| crystal | symmetry | case | functional | result |
|---|---|---|---|---|
| B2 MnPd | Pm-3m | Pb substituting for Mn, 1 in 16 | PBEsol | length of lattice vector a 3.075 angstrom; avg. dopant–NN distance (8 neighbors) 2.734 angstrom; relative change in volume per atom 2.420 % |
| TiNb2Mo4Al | R-3m | - | PBEsol | length of lattice vector a 4.473 angstrom; lattice parameter c 21.79 angstrom |
| Al$_5$CuTa$_2$ | P4/mmm | Au replacing Cu, 1 in 4 | r2SCAN | length of lattice vector a 3.823 angstrom; lattice parameter c 8.571 angstrom; avg. dopant–NN distance (12 neighbors) 2.823 angstrom; relative change in volume per atom 1.277 % |
| AsAuBi$_2$ | R3m | - | r2SCAN | length of lattice vector a 4.037 angstrom; lattice parameter c 22.36 angstrom |
| cubic BAs | F-43m | Sn substituting for B, 1 in 27 | r2SCAN | length of lattice vector a 4.840 angstrom; avg. dopant–NN distance (4 neighbors) 2.427 angstrom; relative change in volume per atom 3.381 % |
| Hf$_5$N$_4$ | R-3m | - | r2SCAN | length of lattice vector a 3.189 angstrom; lattice parameter c 39.40 angstrom; density 13.61 g/cm³; nearest-neighbor distance averaged over all atoms 2.247 angstrom; minimum distance between any two atoms 2.206 angstrom |
| FeNiSb6 | C2/m | - | r2SCAN | length of lattice vector a 12.84 angstrom; length of lattice vector b 9.100 angstrom; lattice parameter c 9.096 angstrom |
| Mo$_6$NbTa$_5$ | Immm | - | r2SCAN | length of lattice vector a 4.555 angstrom; length of lattice vector b 6.435 angstrom; lattice parameter c 13.62 angstrom |